First-principles data

tetragonal Sr₂TiSnO₆ (P4/mmm, No. 123), using the Ba₂TiSnO₆ cell parameters by DFT-PBE → mean nearest-neighbor separation 2.192 angstrom, mean bond length between the Sr site and its 12 nearest neighbours 2.900 angstrom
rhombohedral ordered Zr₀.₅Ti₀.₅N (R-3m, No. 166), (0001) in-plane biaxial strain of -0.8% by DFT-PBEsol → ε_zz (z normal to the (0001) plane) 0.690 %
orthorhombic ordered Ga₀.₅Al₀.₅P (Pmn2₁, No. 31), using the GaAlAs₂ cell parameters by DFT-PBE → directionally averaged hole effective mass (harmonic mean) 0.211 m₀
orthorhombic Sr₂TiPbO₆ (Amm2, No. 38), at p = 3 GPa by DFT-PBE → electron effective mass 0.63 m₀
TiN, +1.5% equibiaxial strain in (001), other strain components zero by DFT (LDA) → lowest ω_opt(Γ) (< 0 if imaginary) 507.3 cm-1
tetragonal Cr₃PbP (P-42₁m, No. 113) by PET-OMat-S (machine-learned potential) → lowest ω_opt(Γ) (< 0 if imaginary) -85.82 cm-1
B11 TiCu, at p = 1.5 GPa by DFT-PBE → DOS near E_F (about ±0.2 eV) 0.617 states/eV per atom, ⟨v_F⟩ 3.834 10⁵ m/s
rhombohedral YSc₂Al₂N₅ (R-3m, No. 166) by DFT-PBEsol → ρ 4.731 g/cc, mean nearest-neighbor separation 2.171 angstrom, cell parameter a 3.122 angstrom, lattice parameter c 37.77 angstrom, mean bond length between the Al site and its 6 nearest neighbours 2.122 angstrom
orthorhombic MgSc₂SnO₆ (Imm2, No. 44) by SevenNet-l3i5+D3(BJ) (machine-learned potential) → enthalpy of formation -2.73 eV atom⁻¹
monoclinic Ni₃GeSi₂ (Pm, No. 6) by TPSS → computed VBM–CBM gap 0.00 eV
hexagonal Mg₂SiO₄ (P6₃mc, No. 186) by rigid-ion Morse (force field) → ΔE relative to I4/mmm 98.58 meV per atom
ordered WTe₀.₅Se₁.₅, isolated sheet by DFT-PBEsol (remark: doubtful) → electron effective mass 0.48 m₀
tetragonal NbMnN (I4₁md, No. 109), (001) in-plane biaxial strain of -1% by DFT-PBEsol → DOS near E_F (about ±0.2 eV) 0.565 states/eV per atom, largest atomic spin magnetic moment 2.023 μ_B, E_strained − E_unstrained 3.472 meV per atom, avg. in-plane stress (+ = tension) -4.872 GPa
SrCaCu2Se4 (P4/mmm), -1.5% biaxial strain in the (100) plane by DFT-PBE → DOS near E_F (about ±0.2 eV) 0.322 states/eV per atom, E_strained − E_unstrained 2.750 meV per atom, avg. in-plane stress (+ = tension) -1.175 GPa
tetragonal Ba₂SnO₄ (I4/mmm, No. 139) by GLLB-SC → computed VBM–CBM gap 4.79 eV
orthorhombic TiSnSi₂O₈ (Immm, No. 71) by PBE+U (remark: doubtful) → electron effective mass 1.77 m₀
trigonal W₃PtS₂Se₆ (P3m1, No. 156), sheared by +6.75% between the [1-100] and [0001] axes by PBE+D3(BJ) → DOS near E_F (about ±0.4 eV) 0.231 states/eV per atom, E_strained − E_unstrained 3.646 meV per atom, shear stress τ -0.034 GPa
rhombohedral CuZnSn₂O₆ (R3, No. 146), at p = 4 GPa by DFT-PBE → net spin moment 0.10 μ_B/atom
trigonal HfZr₃W₂N₆ (P-3m1, No. 164) by MACE-MPA-0 (machine-learned potential) → bulk modulus K 258 GPa
tetragonal CsRbSn₂Br₆ (P4/mmm, No. 123), (100) in-plane biaxial strain of +2% by DFT-PBE (remark: doubtful) → E_strained − E_unstrained 4.397 meV per atom
tetragonal GaAl₂Sb₃ (I-4m2, No. 119) by DFT-PBEsol → lowest ω_opt(Γ) (< 0 if imaginary) 53.39 cm-1
KScNb2O6 (I-42m) by MACE-MPA-0 (machine-learned potential) → lowest ω_opt(Γ) (< 0 if imaginary) -207.0 cm-1
rhombohedral ordered Si₀.₅Ge₀.₂₅Sn₀.₂₅ (R3m, No. 160), (0001) in-plane biaxial strain of -2.4% by DFT-PBEsol → DOS near E_F (about ±0.2 eV) 0.137 states/eV per atom, E_strained − E_unstrained 13.54 meV per atom, avg. in-plane stress (+ = tension) -3.648 GPa
hexagonal WSnS₃Te (P-6m2, No. 187) by PBE+D3(BJ) → cell volume per atom 21.1 Å3/atom